{"formula": "Al2As3In2N", "sg": "P-4m2", "xc": "HSE", "density [g/cm³]": 4.930, "mean distance to the nearest neighbour [Å]": 2.370, "lattice constant a [Å]": 3.973, "lattice constant c [Å]": 11.14, "mean distance from the N site to its 4 nearest neighbours [Å]": 2.257}
{"formula": "Sc2H2IBr3", "sg": "P3m1", "xc": "HSE06+D3", "density [g/cm³]": 4.567, "mean distance to the nearest neighbour [Å]": 2.454, "lattice constant a [Å]": 3.640, "lattice constant c [Å]": 14.53, "mean distance from the I site to its 6 nearest neighbours [Å]": 2.920}
{"formula": "AgAlGaNi", "sg": "P4mm", "xc": "r²SCAN", "density [g/cm³]": 7.745, "mean distance to the nearest neighbour [Å]": 2.563, "lattice constant a [Å]": 2.868, "lattice constant c [Å]": 6.861, "mean distance from the Ag site to its 14 nearest neighbours [Å]": 2.939}
{"formula": "GaPTi2", "sg": "R-3m", "xc": "r²SCAN", "density [g/cm³]": 4.985, "mean distance to the nearest neighbour [Å]": 2.490, "lattice constant a [Å]": 3.412, "lattice constant c [Å]": 19.47, "mean distance from the Ti site to its 6 nearest neighbours [Å]": 2.557}